{"compound": "one H2S molecule on free-standing graphene with a six-atom hole (one ring)", "system": "dissociated and chemisorbed", "method": "HSE06-D3(BJ) on r²SCAN+rVV10 geometries", "remark": "one such state, which may not be the lowest", "size of the largest atomic moment that opposes the main one (in its PAW sphere) [μB]": 0.55, "size of the largest atomic moment (in its PAW sphere) [μB]": 0.55}